First-principles data

Formula	System	Theory	Remark	Result
conversion of surface-bound O<sub>2</sub> to 2 O adatoms on the Ru(0001) facet with an EtCp surface density of 1.9 per nm²	slab cell with a surface area of 1.59 nm²	harmonic transition-state theory on RPBE//rev-vdW-DF2	an adsorbed state may be short-lived; no saddle, as the path falls straight to the products	log10 of the forward rate constant in s⁻¹ (200 °C) 9.7; log10 of the forward rate constant in s⁻¹ (300 °C) 10.3; log10 of the forward rate constant in s⁻¹ (400 °C) 10.8
Ge (germanium)	substitutional Cu, chemical potentials referenced to the elemental phases	r2SCAN with HSE06 band edges	an unsure finite-size correction; not checked against measurements	formation energy with Fermi level in mid gap 1.47 eV; most stable charge with Fermi level in mid gap -2 e
amorphous InGaZnO<sub>4</sub> generated with a cooling rate of 270 K/ps	O atom (bonded to 2 In and 1 Zn; 2.58 Å from the defect) at interstitial H (charge -1; as H on metal; nearest metals Zn at 1.6 Å, Zn at 1.8 Å, In at 2.7 Å, Zn at 3.2 Å and Zn at 3.6 Å)	LAK on r2SCAN geometries	such values missed their lab check; a learned potential made the glass; the structure isn't a minimum in HSE06; usually not the lowest form at this charge	quadrupole coupling C_Q of ¹⁷O 5.15 MHz
nitrogen substituting for oxygen in amorphous indium gallium zinc oxide (In:Ga:Zn = 1:4:1)	site mean	DD-PBE0	a learned potential made the glass; not checked against measurements, and a related check on crystals missed	reaction energy of filling the O vacancy (negative if favourable) (from ½N2, charge 0 when empty and -1 when filled, Fermi level at the conduction band minimum) -0.74 eV; reaction energy of filling the O vacancy (negative if favourable) (from ½N2, charge +2 when empty and -1 when filled, Fermi level at the conduction band minimum) -2.23 eV
a-In–Ga–Zn–O with cation ratio In:Ga:Zn = 2:1:1	O atom (bonded to 1 In, 1 Ga and 1 Zn; 2.86 Å from the defect) at an O vacancy (charge 0; the missing O was bonded to 1 In, 1 Ga and 1 Zn; nearest metals Zn at 1.5 Å, Ga at 1.7 Å, In at 2.1 Å, Ga at 2.9 Å and Zn at 3.5 Å)	HSE06 on r2SCAN geometries	such values missed their lab check; a learned potential made the glass	quadrupole coupling C_Q of ¹⁷O 4.77 MHz
w-AlN:Er with Er at 8.33% of cation sites	fully relaxed, one Al<sub>44</sub>Er<sub>4</sub>N<sub>48</sub> SQS, uniform switching through the layered hexagonal (P6_3/mmc) structure	DFT (LDA)	the same calculation in r2SCAN+rVV10 missed its lab check; real films switch at far lower fields	intrinsic coercive field from the path's steepest slope (forward) 24.8 MV/cm; intrinsic coercive field from the path's steepest slope (backward) 24.8 MV/cm
interstitial O in amorphous In-Zn-O with an In/Zn atomic ratio of 5/1	site that forms a peroxide in charge state 0, with one O bonded to In at 2.26 and 2.33 Å and the other to Zn at 2.06 Å and In at 2.29 and 2.36 Å	DFT-HSE06	a learned potential made the glass; not checked against measurements, and a related check on crystals missed; one site in one model	transition level above valence band (0/-2) 1.36 eV
antipolar orthorhombic (Pbca) Hf0.5Zr0.5O2 with Ge on 6.25% of the cation sites	clamped to the polar phase's (001) plane at 0% biaxial strain, in its own lowest orientation, one quasi-random Hf15Zr15Ge2O64 cell	r2SCAN+rVV10	-	effective coordination number of O 3.4; mean bond length of O 2.124 Å
Al<sub>2</sub>O<sub>3</sub>/cation-terminated In<sub>0.5</sub>Ga<sub>0.5</sub>As(001)	O atom (bonded to 2 Al at 1.75 Å and 1 In at 2.15 Å; 1.3 Å into the amorphous Al2O3 from the interface) in a stack	r2SCAN ΔSCF on HSE06 geometries	atoms' shifts narrowly missed their lab check; one small model of the interface; the alloy is an ordered stand-in	core-level O 1s binding-energy shift (relative to the mean line inside the amorphous Al2O3) -0.60 eV
monoclinic ZrO<sub>2</sub> (P21/c) alloyed with La and Ta at 6.25% and 6.25% of the metal sites, respectively	epitaxially strained to the (001) plane of the polar phase at 0% biaxial strain, in its own lowest-energy orientation, single Zr<sub>28</sub>La<sub>2</sub>Ta<sub>2</sub>O<sub>64</sub> SQS	r2SCAN+rVV10	-	effective coordination number of O 3.3; mean bond length of O 2.141 Å
HfCl<sub>4</sub> adsorbed on hydroxylated α-Al<sub>2</sub>O<sub>3</sub>(1-102), with 4.1 terminal OH and 4.1 bridging OH per nm²	molecularly adsorbed at 0.82 per nm²	r2SCAN+rVV10	a bond of the surface opens	shortest bond from adsorbate Cl to surface Al 2.29 Å; shortest bond from adsorbate Hf to surface O 2.18 Å; shortest hydrogen bond (O-H···Cl, from the surface's H to the acceptor) 2.27 Å; largest change in Hf-Cl bond length on adsorption 0.308 Å
gaseous (diisopropylamino)silane (SiH3(NiPr2))	N atom (bonded to 2 C and Si), isolated molecule	r2SCAN+rVV10	-	bond length N-C 1.47 Å; bond length N-Si 1.72 Å
Mo self-diffusion along the Σ13 (510)[001] symmetric tilt grain boundary in bcc Mo	-	DFT-r2SCAN	this method missed its lab check; may depend on the cell's width	migration barrier of the Mo self-interstitial (along [1-50]) 2.36 eV
the gas-phase dissociative electron attachment e⁻ + ZnCpEt → ZnEt + Cp⁻	-	B2GP-PLYP-D3(BJ)//ωB97X-D3(BJ)	not checked against measurements	thermochemical threshold energy at 0 K 1.22 eV
gas-phase dissociative electron attachment e⁻ + Zn(SMe)2 → Zn(SMe) + SMe⁻	-	B2GP-PLYP-D3(BJ)//ωB97X-D3(BJ)	not checked against measurements	thermochemical threshold energy at 0 K 1.52 eV
fluorine substituting for oxygen in amorphous indium gallium zinc oxide (In:Ga:Zn = 2:3:1)	4-fold O site, pre-defect distances 1.94/2.06 Å to Ga and 2.23/2.37 Å to In	DD-PBE0	a learned potential made the glass; not checked against measurements; one site in one model	transition level below conduction band (+1/-1) -0.43 eV
Rh self-diffusion along the coincidence interface of Rh(111) with bcc Ta(110)	heterointerface cell of 6:5 surface cells at 19.5°, Ta lattice strained to fit by -0.4% and -2.4%	DFT-r2SCAN	this method missed its lab check; an idealized interface; metastable, as the host can rebuild around the defect	formation energy of the Rh vacancy 1.55 eV
a-In–Ga–Zn–O with cation ratio In:Ga:Zn = 2:2:1	Ga atom (bonded to 4 O at 1.81 to 1.95 Å), quenched, defect-free, sample ID 6	LAK on r2SCAN geometries	such values missed their lab check; a learned potential made the glass	quadrupole coupling C_Q of ⁷¹Ga -20.9 MHz
an isolated pair of neutral Ti and Ta atoms	lowest electronic state found, head-on collision, by centre-of-mass energy	scalar-relativistic ωB97M-V	not checked against measurements; lacks spin-orbit coupling, which matters here	distance of closest approach (at 1 eV) 1.703 Å; distance of closest approach (at 3 eV) 1.620 Å; distance of closest approach (at 10 eV) 1.472 Å; distance of closest approach (at 30 eV) 1.286 Å; distance of closest approach (at 100 eV) 1.051 Å
single-layer MoS<sub>2</sub> sheet with 8.6 sulfur atoms removed per square nanometer and 2 O put in place of each	reaction S(surface) + 2 H2O(g) → 2 O(surface) + H2S(g) + H2(g), 1.40 nm² slab cell	rev-vdW-DF2//r2SCAN+rVV10	not checked against measurements; a rebuilt layer, which a real surface needn't reach	mean reaction energy (from zero up to this coverage) 2.41 eV; mean reaction energy (from 5.7 per nm² up to this coverage) 2.27 eV
hydrogen adatom on a clean aluminum (111) surface	surface concentration 0.91E14 cm-2	rev-vdW-DF2	the same calculation in r2SCAN+rVV10 missed its lab check	adsorption energy (negative if bound) -2.21 eV; adsorption energy (against half a free H2 molecule) 0.22 eV
SiBCN (amorphous, 8 at% H, model formula Si<sub>28</sub>B<sub>24</sub>N<sub>54</sub>C<sub>8</sub>H<sub>10</sub>)	reaction Si-C + NH3 → Si-NH2 + H-C of one molecule with one Si-C bond, representative scissile bond of 1.82 Å, attacked Si center bearing 3 N and 1 C, departing C bearing 2 B and 2 Si, angled 104°, 111° and 119° from that bond	r2SCAN+rVV10	the glass is a bond-switching model; other bonds change too; this glass's gap and easiest reactions may be those of defects	zero-point correction to the energy of the molecule beside the bond before it reacts (relative to the free gas and the empty glass) 0.27 eV; zero-point correction to the transition-state energy (relative to the free gas and the empty glass) 0.08 eV; zero-point correction to the reaction energy (from the free gas and the empty glass) 0.24 eV
Co substituting for Si at the coincidence interface of Si-terminated CoSi2(111) with N-terminated wurtzite AlN(000-1)	lowest-energy site, 1 antisite per 1.10 nm², 9:13 surface-cell coincidence, twist 13.9°, AlN strain 0.7% and 0.7%	DFT-r2SCAN	an idealized interface, with no sites tried inside the AlN	shortest Co-Si distance from the antisite atom 2.27 Å; shortest Co-Co distance from the antisite atom 2.51 Å; Bader charge of the Co antisite atom -0.15 e; Hirshfeld magnetic moment of the Co antisite atom 0.13 μB; Voronoi volume of the Co antisite atom 11.7 Å³
H-covered Si(001)-2×1	band of the bend of GeH bonded to B, Ge and two Si (2 modes per cell) at the reacting site after the step BH3(g) + H* → BH2* + H2(g) (at a surface Ge atom next to Ge), 2.4 nm² cell	DFT-PBEsol	not checked against measurements; the product may have lower forms	infrared intensity (per cell, field normal to the surface) 0.9 km/mol